Computed values

cubic Al3GaP4 [P-43m], Ge_Al, ordered alloy, chemical potentials referenced to the elemental phases by r2SCAN with HSE06 band edges (remark: not checked against measurements) => defect formation energy E^f for a mid-gap Fermi level 1.43 eV, energetically most favorable charge state, Fermi level halfway between VBM and CBM 1 e
periclase (MgO), F_O–Vac_Mg pair, charge +2, spin 3/2, about C2v symmetry, nucleus: O with 5 Mg at 2.06 to 2.08 Å, 3.01 Å from the atom with the most spin, mean of 2 alike by r2SCAN on HSE06 geometries (remark: HSE06, which gave the structure, may spread the hole too far; in a test radical the isotropic part was over 25% off the all-electron value) => isotropic hyperfine interaction with the oxygen-17 nucleus -9.80 MHz, electron–nuclear dipolar coupling constant T for ¹⁷O (A∥ = A_iso + 2T) -8.44 MHz
amorphous In-Zn-O with In:Zn = 2:1, O atom (bonded to 2 In and 1 Zn at 1.98 to 2.24 Å), quenched, defect-free, sample ID 3 by r²SCAN (remark: such values missed their lab check; a learned potential made the glass) => electric quadrupole coupling constant C_Q of the O-17 nucleus 2.93 MHz, electric-field-gradient (EFG) asymmetry η 0.82
ZrHfO4 [Pc], Au_Hf, polar orthorhombic polymorph, (001) planes occupied alternately by hafnium and zirconium, defect with net charge 0, electron spin 1/2 and symmetry close to C1 by DD-PBE0 on HSE06 geometries => total spin-up minus spin-down population of the Au atoms 0.34 electrons, total spin-up minus spin-down population of the Hf atoms 0.00 electrons, total spin-up minus spin-down population of the O atoms 0.67 electrons, total spin-up minus spin-down population of the Zr atoms 0.00 electrons
amorphous In-Ga-O with In:Ga = 2:1, Ga atom (bonded to 5 O; 2.82 Å from the defect) at an O vacancy holding one H (charge +1; as H on metal; the missing O was bonded to 1 In and 2 Ga; nearest metals In at 1.6 Å, Ga at 1.9 Å, Ga at 3.2 Å, In at 3.2 Å and Ga at 3.3 Å) by r²SCAN (remark: such values missed their lab check; a learned potential made the glass; includes a lasting rearrangement of the glass) => C_Q(⁷¹Ga) 16.5 MHz, electric-field-gradient (EFG) asymmetry η 0.46
a-InGaZnO (In:Ga:Zn = 1:2:1), Ga atom (bonded to 5 O; to 6 O without the defect; 2.77 Å from the defect) at interstitial H (charge +1; as a hydroxyl; nearest metals Ga at 2.4 Å, Ga at 2.8 Å, Ga at 2.8 Å, Zn at 2.8 Å and Ga at 2.9 Å) by r²SCAN (remark: not checked against measurements; a learned potential made the glass; includes a lasting rearrangement of the glass; without the cell's charged background, about 0.2 eV higher per unit of positive charge; with the core hole its sign may differ) => initial-state Ga 1s core-level binding energy shift relative to the Ga average in the defect-free film -0.04 eV, defect-induced initial-state shift in the Ga 1s binding energy of the same atom 0.15 eV
HfSiO4 [I41/amd], Pd on Si's site by DD-RSH-CAM (remark: the carriers may be the host's own; a charge may not be stable) => most positive thermodynamically stable charge state 2 e
Pt [Fm-3m], free-standing 1.13 nm thick (111) film, 5 atomic layers, with 7.5 N atoms/nm² adsorbed in an ordered layer on the top face, 300 K, current along [10-1], by projection on atomic spheres by PBEsol (remark: the adsorbed layer is unstable against desorbing as molecules) => G_ads/G_total (ballistic, adsorbed N) 1.5 %, fraction of the ballistic conductance carried by layer 1 from the top 8.3 %, fraction of the ballistic conductance carried by layer 2 from the top 18.5 %, fraction of the ballistic conductance carried by layer 3 from the top 22.9 %, fraction of the ballistic conductance carried by layer 4 from the top 26.3 %, fraction of the ballistic conductance carried by layer 5 from the top 22.6 %
triclinic Ge4Se3S [P-1], Pt_Ge, ordered alloy, host site 2i (neighbors: 1 × S, 2 × Se, ⟨d⟩ = 2.53 Å) by r2SCAN+rVV10 => nearest-neighbour Pt–S distance, charge state +1 2.49 Å, distance of the Pt atom from the lattice site, charge +1 0.94 Å, nearest-neighbour Pt–S distance, charge state 0 2.39 Å, distance of the Pt atom from the lattice site, charge 0 1.38 Å, nearest-neighbour Pt–Se distance, charge state -2 2.47 Å, distance of the Pt atom from the lattice site, charge -2 0.97 Å
splitting of surface-bound NiCl2 into surface-bound NiCl and Cl on the Al/Ni-terminated (110) face of NiAl already carrying 12.8 adsorbed hydrogen atoms per square nanometer, A = 0.94 nm² by r2SCAN+rVV10//rev-vdW-DF2 (remark: the same calculation in rev-vdW-DF2 missed its lab check on clean surfaces' barriers; the layer rearranges into a higher form than its reference, and a lower one may exist; the barrier may be too high, as the path starts above the reactants' lowest state; the saddle has no imaginary mode on a rigid slab) => intrinsic activation energy of the surface step, from the adsorbed reactant 0.50 eV
BN [F-43m], O on N's site next to Si on B's site, charge 0, atom: O with 2 B at 1.44 Å and 1 Si at 1.68 Å, part of the defect by r²SCAN => O Bader charge q (ground state) -1.67 e
CH3CH(CH3)NCCH2 adsorbed on Ni/Si-terminated NiSi(010) (axes b < a < c) by rev-vdW-DF2 => zero-point energy change on adsorption (ΔZPE) 0.06 eV, Bader net charge Q_ads -1.40 e, adsorption-induced work function shift Δφ for a surface area of 1.16 nm² per adsorbate -0.70 eV, highest harmonic wavenumber of the adsorbate 3109 cm-1
uncovered TiN(100) surface, reaction RuCp2 → Ru(C5H5)* + C5H5* (dissociative adsorption), surface supercell of 1.16 nm² by r2SCAN+rVV10 (remark: this method missed its lab check on barriers; a barrierless path may exist; a higher saddle may lie on the way; the saddle covers only a later part of the step; the saddle covers only part of the step) => barrier for the reverse reaction 0.34 eV
GeS2 in the amorphous state, one Kr atom, bottleneck of one cell, d(center–nearest atom) = 2.36 Å in the unperturbed host, guest–host d_min = 3.19 Å for Kr···S by r2SCAN+rVV10 (remark: not checked against measurements; a learned potential made the glass; what the saddle joins is unconfirmed; the barrier is only a lower bound for its path) => overall permeation barrier along the optimal minimum-energy path (MEP) through the glass, referenced to the isolated gas species 0.81 eV, diffusion barrier (highest point on the lowest-barrier path through the glass, relative to the lowest-energy site) 1.01 eV, ZPE-corrected minus uncorrected permeation barrier 0.01 eV
diamond-cubic Ge [Fd-3m], Mn on Ge's site, neutral, 3 unpaired electrons, 1e20 defects/cm³ by r2SCAN + T-matrix and Boltzmann transport (remark: this method missed its lab check; leaves out scattering by the defect's spin or reorientation) => average defect scattering rate of 0.5 THz phonons from the force-constant difference alone 0.22 ns⁻¹, average defect scattering rate of 1 THz phonons from the force-constant difference alone 5.4 ns⁻¹, average defect scattering rate of 1.5 THz phonons from the force-constant difference alone 94 ns⁻¹, average defect scattering rate of 2 THz phonons from the force-constant difference alone 110 ns⁻¹, average defect scattering rate of 3 THz phonons from the force-constant difference alone 71 ns⁻¹, average defect scattering rate of 4 THz phonons from the force-constant difference alone 16 ns⁻¹
polar orthorhombic Hf0.5Zr0.5O2 (space group 29) with cation-site Sc at 12.5% and compensating O vacancies on 3.12% of the O sublattice, coherent with the (111) plane of the polar phase at +2% biaxial strain, in its own most stable orientation, one SQS supercell (Hf14Zr14Sc4O62) by LDA (remark: not checked against measurements; the polar phase is strongly distorted; the best-oriented polar phase is strongly distorted) => ΔE vs. polar Pca21 film 0.0 meV per formula unit
amorphous HfO2 between TaN(001) electrodes with 4.8 more O per nm², N atom (bonded to 1 Al at 1.93 Å and 4 Ta at 2.16 to 2.37 Å; bonded to the added Al; 0.3 Å into the electrode from the electrode's outer plane) at Al on Ta's site (in the electrode's outer plane) in a stack by LAK ΔSCF on r2SCAN geometries (remark: atoms' shifts narrowly missed their lab check; one small model of the interface; the stack has a lower, rebuilt form) => N 1s BE (vs. E_F, calibrated to one measured line) 397.02 eV, ΔBE of N 1s (reference: mean line inside the electrode, defect absent) -0.95 eV
W(110) slab with a p(2×1) array of O adatoms in threefold-coordinated hollows (½ monolayer), N atom (in C6H14N; bonded to 2 C, and to 2 W of the surface) of the adsorbed product of the step SiH3(NiPr2) → SiH3* + NiPr2*, at a coverage of 0.88/nm² by r2SCAN ΔSCF on r2SCAN+rVV10 geometries (remark: not checked against measurements; the product may have lower forms) => ΔBE(N 1s) vs. N bonded to 2 C and Si in SiH3(NiPr2)(g) (adsorbate-free surface work function added) -0.65 eV, initial-state part of the N 1s shift (relative to N bonded to 2 C and Si in gaseous SiH3(NiPr2), after adding the adsorbate-free surface's work function) 2.25 eV, final-state (screening) part of the N 1s shift (relative to N bonded to 2 C and Si in gaseous SiH3(NiPr2), after adding the adsorbate-free surface's work function) -2.90 eV
HCHO(ads) → CH2(ads) + O(ads) on acetylacetonate-covered Mo(110) (2.3 ligands/nm²), 1.75 nm² cell, acac: acetylacetonate by harmonic transition-state theory on rev-vdW-DF2 (remark: this method missed its lab check on clean surfaces' barriers; the layer has a lower arrangement that the search missed) => log10 of the rate constant of the forward reaction in s⁻¹ at 200 °C 8.0, log10 of the rate constant of the forward reaction in s⁻¹ at 300 °C 8.9, log10 of the rate constant of the forward reaction in s⁻¹ at 400 °C 9.6
the aqueous cleavage of the Si-C bond of Si(OH)3-CH3 (a cluster model of a low-k organosilicate) by OH⁻, 6 further explicit waters, etchant at 1 mol/L, associative path by PBE0-D3(BJ)/SMD//B3LYP-D4 (remark: this method missed its lab check; B3LYP-D4 and ωB97M-V disagree, so the saddle may be misplaced) => maximum Gibbs energy rise from the reactants or any minimum to a later transition state at 25 °C 143.4 kJ/mol, log10 k (Eyring, per bond, k in s⁻¹, 25 °C, 1 M etchant) -12.3
amorphous In-Zn oxide (In:Zn = 5:1), In atom (neighbours O at 2.14, 2.19, 2.23, 2.27 and 2.50 Å; H at 1.79 Å; nearest metal In at 3.30 Å; 1.79 Å from the defect) at interstitial H (charge -1; as H on metal; nearest metals In at 1.8 Å, In at 2.2 Å, In at 2.8 Å, In at 3.0 Å and In at 3.3 Å) by LAK ΔSCF on r2SCAN geometries (remark: not checked against measurements; a learned potential made the glass; the structure isn't a minimum in HSE06; usually not the lowest form at this charge; without the cell's charged background, about 0.2 eV higher per unit of positive charge) => In 3d BE shift vs. mean In BE of the defect-free film -0.09 eV
the reaction CH2CHCCH* → CH2CHCC* + H* on Si/Ti-terminated Ti5Si3(0001) by RPBE//rev-vdW-DF2 (remark: the program warned about an electronic state) => intrinsic activation energy of the surface step, from the adsorbed reactant 1.51 eV, transition-state energy referenced to the vapor-phase reactant -1.90 eV
loss of one H atom from adsorbed H2O to the Rh(111) surface, leaving OH* and H*, at a PF3 precoverage of 3.0 per nm², A = 1.01 nm² by RPBE//rev-vdW-DF2 => intrinsic activation energy of the surface step, from the adsorbed reactant 1.16 eV, activation barrier for the back reaction starting from separately adsorbed products 0.85 eV, transition-state energy referenced to the vapor-phase reactant 1.06 eV, ΔΔE_TS (covered − clean, each vs. gas phase) 0.13 eV
MFM capacitor at 0 V (ferroelectric: Pca21 Hf0.5Zr0.5O2 (111), both electrodes: Rh (111)), 10 cation planes in the ordered alloy film, lattice mismatch taken up by straining the fcc rhodium, sharp-interface monodomain model, polarization relative to the cubic fluorite parent by TASK on r2SCAN+rVV10 geometries (remark: not checked against measurements) => E_⊥ in the film (normal to the film plane, negative if opposing P) 0.4 MV/cm